{"compound": "Ba3Mg2As4", "space_group": "C2/m, no. 12", "method": "vdW-DF3-opt2", "remark": "doubtful: it includes the strain energy of another functional's geometry", "formation enthalpy [eV per atom]": -1.04}
{"compound": "ordered CdS0.2Se0.8", "space_group": "I-4m2, no. 119", "system": "(100) surface plane, 8.5 Å thick", "method": "r²SCAN+rVV10", "surface formation energy [J m-2]": 0.48}
{"compound": "Cs2TlMnCl6", "space_group": "Fm-3m, no. 225", "system": "(110) surface plane, 7.5 Å thick", "method": "DFT-r2SCAN", "mean distance to the closest neighbouring atom [Å]": 2.676, "slab thickness between the outermost nuclei [Å]": 6.500, "separation of the closest pair of atoms [Å]": 2.278}
{"compound": "Ba3Sr2In4", "space_group": "P-3m1, no. 164", "system": "(10-11) surface plane, 18.4 Å thick", "method": "optPBE-vdW", "remark": "doubtful: it includes the strain energy of another functional's geometry", "surface formation energy [J m-2]": 0.65}
{"compound": "Co2PtNi2", "space_group": "C2/m", "system": "(001) surface, 8.1 Å film", "method": "DFT-PBEsol", "density of states N(E) averaged over approximately EF ± 0.2 eV [states/eV per atom]": 1.422, "spin polarisation near the Fermi level [%]": -70.37, "maximum local spin moment [μ_B]": 2.036}
{"compound": "Au6CuAl2", "space_group": "Fmmm, no. 69", "system": "(010) surface plane, 11.2 Å thick", "method": "EAM (force field)", "surface formation energy [J m-2]": 1.20}
{"compound": "ordered Ba0.5Ca1.5SnSb2", "space_group": "C2, no. 5", "method": "v2-sregTM", "density of states N(E) averaged over approximately EF ± 0.4 eV [states/eV per atom]": 0.393}
{"compound": "ordered Sn0.3125Ge0.25Si0.4375", "space_group": "Pm, no. 6", "method": "MACE-MPA-0 (machine-learned potential)", "bulk modulus B [GPa]": 59}
{"compound": "ordered Ge0.375Si0.625", "space_group": "I-42m, no. 121", "system": "nitrogen dopant on a germanium site (site 1 of 2), 1 out of 12", "method": "r²SCAN+rVV10", "energy of substitution [eV]": 1.48}
{"compound": "ZrS2 (zirconium disulfide)", "space_group": "Fd-3m, no. 227", "system": "(001) surface plane, 12.9 Å thick", "method": "DFT-r2SCAN", "surface formation energy [J m-2]": 0.55}
{"compound": "NbW2Se6", "space_group": "Cm, no. 8", "method": "rVV10", "computed bandgap [eV]": 0.00}
{"compound": "Sr4Ni4Sb3AsN2", "space_group": "P1, no. 1", "method": "DFT-PBEsol", "formation enthalpy [eV per atom]": -0.65}
{"compound": "alpha-As2Te3", "space_group": "C2/m", "system": "Sc substituting for Te (site 1 of 3), 1 in 18", "method": "DFT-HSE06", "remark": "doubtful: it includes the strain energy of another functional's geometry", "energy of substitution [eV]": -0.58}
{"compound": "KIBr2", "space_group": "R-3m, no. 166", "method": "DFT-PBEsol", "lowest zone-center optical phonon frequency (negative if imaginary) [cm⁻¹]": 52.74}
{"compound": "TiTe (titanium monotelluride)", "space_group": "P4/nmm, no. 129", "system": "2D slab, 2-layer-thick film", "method": "MS-B86bl", "density of states N(E) averaged over approximately EF ± 0.2 eV [states/eV per atom]": 0.772}
{"compound": "La2Ir4GaSi3", "space_group": "P-4m2", "system": "neutral Ga-on-Si antisite (5-fold site), 30-atom cell, from the pure elements", "method": "PET-OMat-S (machine-learned potential)", "defect formation enthalpy ΔHf [eV]": 0.85}
{"compound": "SrZrTeO6", "space_group": "P312, no. 149", "system": "titanium dopant on a zirconium site, 1 out of 6", "method": "DFT-PBEsol", "computed widest DOS gap near the Fermi level EF [eV]": 2.647, "computed HOMO-LUMO energy gap ΔEHL [eV]": 2.647}
{"compound": "Nb2CrMn", "space_group": "Fm-3m, no. 225", "system": "(110) surface plane, 10.8 Å thick", "method": "DFT-PBEsol", "magnetization M [Bohr magnetons per atom]": 0.30}
{"compound": "Zr2PdAu3", "space_group": "P4mm, no. 99", "system": "neutral palladium-on-gold antisite defect (next to 5 Au and 5 Zr), supercell of 24 atoms", "method": "DFT-PBEsol", "density of states N(E) averaged over approximately EF ± 0.4 eV [states/eV per atom]": 0.425}
{"compound": "CoPt2Ni", "space_group": "R-3m", "system": "(11-20) surface, 5.3 Å film", "method": "DFT-r2SCAN", "workfunction [eV]": 4.84}
{"compound": "NbWMo3", "space_group": "I4mm", "system": "(100) surface, 6.3 Å film", "method": "DFT-HSE06", "remark": "doubtful: it includes the strain energy of another functional's geometry", "surface formation energy [J m-2]": 3.72}
{"compound": "Mn2ZrWO8", "space_group": "Cmmm, no. 65", "system": "(010) surface plane, 7.0 Å thick", "method": "SevenNet-0 (machine-learned potential)", "remark": "not the ground state", "surface formation energy [J m-2]": 0.23}
{"compound": "ZrNb4CrC6", "space_group": "P2/m, no. 10", "system": "neutral carbon vacancy (site 1 of 4), supercell of 24 atoms", "method": "MVS", "remark": "not the ground state; doubtful: the result may owe much to the strain of another method's geometry", "total magnetization of the cell [μ_B]": 4.068, "maximum local spin moment [μ_B]": 2.495}
{"compound": "ZrO2 (zirconia)", "space_group": "C2/m, no. 12", "system": "(110) surface plane, 9.0 Å thick", "method": "DFT (LDA)", "VBM depth below vacuum [eV]": 7.34}
{"compound": "TaSnS4", "space_group": "P21/m, no. 11", "system": "2D slab, 2-layer-thick film", "method": "HSE06+D3(BJ)", "workfunction [eV]": 5.74}
{"compound": "PtBi2 (platinum dibismuthide)", "space_group": "Pnnm, no. 58", "system": "(001) surface plane, 10.4 Å thick", "method": "DFT-HSE06", "remark": "doubtful", "density of states N(E) averaged over approximately EF ± 0.2 eV [states/eV per atom]": 0.385}
{"compound": "La2LuScO6", "space_group": "P3m1", "method": "SOGGA", "remark": "doubtful: it includes the strain energy of another functional's geometry", "formation enthalpy [eV per atom]": -3.40}
{"compound": "La2BiS", "space_group": "R-3m, no. 166", "system": "(10-10) surface plane, 7.6 Å thick", "method": "SOGGA", "workfunction [eV]": 2.89}
{"compound": "BaSrNiO4", "space_group": "Cmcm, no. 63", "method": "DFT-PBEsol", "density of states N(E) averaged over approximately EF ± 0.4 eV [states/eV per atom]": 0.928, "spin polarisation near the Fermi level [%]": -20.59, "maximum local spin moment [μ_B]": 0.238, "E_mix (ref. Ba2NiO4 and Sr2NiO4, both I4/mmm) [meV per atom]": 10.29}
{"compound": "PtGeTe", "space_group": "P213, no. 198", "system": "(001) surface plane, 6.3 Å thick", "method": "DFT-r2SCAN", "workfunction [eV]": 4.44}
{"compound": "Ir2In3", "system": "slab model of the (0001) surface, thickness: approx. 11 Å", "method": "v2-sregTM", "workfunction [eV]": 4.44}
{"compound": "YPdCd", "space_group": "P-62m", "method": "PET-MAD-S 1.6 (machine-learned potential)", "formation enthalpy [eV per atom]": -0.75}